DFT results

Task: estimate the r2SCAN meta-GGA result for monoclinic GeSiO4 (No. 9) (under biaxial strain of +2% in the (100) plane, other dimensions fixed).
Answer: mean distance to the closest neighbouring atom 1.633 Å, minimum first-shell distance around O 1.601 Å and maximum first-shell O–neighbour separation r_max 1.743 Å

Task: estimate the DFT (PBEsol) result for perovskite SrCoO3 (under biaxial strain of -3% in the (001) plane, other dimensions fixed).
Answer: mean distance to the closest neighbouring atom 1.995 Å, minimum first-shell distance around O 1.832 Å and maximum first-shell O–neighbour separation r_max 1.888 Å

Task: estimate the DFT (PBE) result for a sheet of TiSnSe4 (+2.4% biaxial strain in its plane).
Answer: mean distance to the closest neighbouring atom 2.632 Å, vertical distance between the top and bottom atoms 3.083 Å, minimum first-shell distance around Sn 2.738 Å and maximum first-shell Sn–neighbour separation r_max 2.804 Å

Task: estimate the r2SCAN meta-GGA result for orthorhombic HfVW2Si4 (No. 25) (lattice parameters set to HfTiW2Si4 values).
Answer: mean distance to the closest neighbouring atom 2.574 Å and mean V-site bond distance (CN = 12) 2.829 Å